First-principles data

Formula  System  Method  Remark  Result
fourth transition state in the aqueous cleavage of the Y-O bond of YF2(H2O)-OY(OH)2(H2O) (a cluster model of Y2O3) by H2O2 (keeping its O-O bond)  3 further explicit waters, etchant at 1 mol/L, a path on which the metal first binds the new group; at this point: Y-O breaks  ωB97M-V/SMD//B3LYP-D4  -  Y-O Wiberg bond order (bond to the leaving group) 0.11; intrinsic atomic orbital charge on the central Y 1.45 e; intrinsic atomic orbital charge on the leaving O -0.86 e
vacuum-separated Hf0.5Zr0.5O2 (001) slab containing 4 cation planes and constructed from the tetragonal structure (space group P42/nmc)  Miller indices referred to a 3.6 × 3.6 × 5.2 Å cell, alternating Hf and Zr planes, 2 H2O adsorbed per 26 Å² cell on each surface  HSE06 on r2SCAN+rVV10 geometries  not checked against measurements; the bare film is only metastable; it may have no barrier to the lower form; sensitive to the arrangement of H; only metastable  change in ionisation energy from the bare film (from the bulk band edge, mean of both faces) -2.38 eV